Simulation summary

When the band of the antisymmetric Si-Cl stretch of Cl bonded to Si (2 modes per cell) at the reacting site after the step SiHCl3(g) → SiCl3* + H* (at the two atoms of one dimer (bare Ge and bare Ge)) on bare silicon (001) surface with a 2×1 reconstruction (2.4 nm² cell) is calculated with r2SCAN+rVV10 (remark: the product may have lower forms), the intensity-weighted harmonic frequency ΣI_iω_i/ΣI_i is 567 1/cm and the harmonic frequency of the deuterated isotopologue (D replacing H) is 567 1/cm.